Calculated properties

| Compound | Case | Functional | Remark | Result |
|---|---|---|---|---|
| freestanding (111)-oriented HfO$_{2}$ thin film 5 cation layers thick, cut from the ferroelectric orthorhombic Pca2_1 phase | polarized along c, with F⁻ and H⁺ adsorbed on the positive and negative surfaces respectively, each at a coverage of 1 per 45 Å² | r2SCAN+rVV10 | not checked against measurements | effective coordination number in cation layer 1, counted from the positively polarized surface 5.8; effective coordination number in cation layer 2, counted from the positively polarized surface 6.8; effective coordination number in cation layer 3, counted from the positively polarized surface 6.8; effective coordination number in cation layer 4, counted from the positively polarized surface 6.8; effective coordination number in cation layer 5, counted from the positively polarized surface 5.9 |
| cubic ZrO$_{2}$ (111) slab model (space group P-43m, 5 cation layers, no substrate) | at -3% biaxial strain, bare, held to its symmetry | r2SCAN+rVV10 | not checked against measurements; keeps its phase only while its symmetry is held | effective coordination number in cation layer 1, counted from the positively polarized surface 6.6; effective coordination number in cation layer 2, counted from the positively polarized surface 7.3; effective coordination number in cation layer 3, counted from the positively polarized surface 7.3; effective coordination number in cation layer 4, counted from the positively polarized surface 7.4; effective coordination number in cation layer 5, counted from the positively polarized surface 6.7 |
| freestanding (001)-oriented Hf$_{0.5}$Zr$_{0.5}$O$_{2}$ thin film 6 cation layers thick, cut from the ferroelectric orthorhombic Pca2_1 phase | alternating hafnium and zirconium planes, polar c axis, oxygen replaced with fluorine in a 1:2 ratio, 1 O replaced for every 26 Å² of each face, faces designated by the polarization as cut | r2SCAN+rVV10 | not checked against measurements; the film left that phase as it relaxed, and what it became depends on the search | effective coordination number in cation layer 1, counted from the positively polarized surface 6.1; effective coordination number in cation layer 2, counted from the positively polarized surface 6.7; effective coordination number in cation layer 3, counted from the positively polarized surface 6.7; effective coordination number in cation layer 4, counted from the positively polarized surface 6.7; effective coordination number in cation layer 5, counted from the positively polarized surface 6.6; effective coordination number in cation layer 6, counted from the positively polarized surface 6.1 |